First-principles data

AsLiMn [#129], transition: Néel; r2SCAN+rVV10 fit to orders, mean field; mean-field T_N from exchange constants fitted to magnetic orderings: 1361 K
GdAlO3 perovskite [Pnma]; r2SCAN; net magnetic moment μ: 0.0 Bohr magnetons per atom
Al2Se3 [#9]; HSE06; net magnetic moment μ: 0.0 Bohr magnetons per atom
Ca3La3Sb4 [#65]; r2SCAN; atomic volume: 32 Å^3/atom
F4LiMn [#146]; r2SCAN+U; atomic volume: 11 Å^3/atom
CoF6K2Pd [#123]; r2SCAN linear response; linear-response magnon bandwidth W: 264 meV; Curie-Weiss temperature from linear response: -505 K; spin-wave speed c from linear-response exchange parameters: 44.9 km s⁻¹
Nb3W [#223]; PBE; bulk elastic modulus: 195 GPa
F6FeW [#2]; r2SCAN+U; net magnetic moment μ: 0.2 Bohr magnetons per atom
CsCl-type BrCs; PBEsol; atomic volume: 38 Å^3/atom
NbV3O6 [R32]; r2SCAN+U; atomic volume: 11 Å^3/atom
CaF6Ti [#225]; r2SCAN+U; calculated minimum direct band gap: 5.47 eV
Te3Y2 [#70]; r2SCAN; mass density: 5.26 g/cm^3; energy above the lowest-energy combination of other phases: -111 meV/atom; cohesion energy: 4.71 eV/atom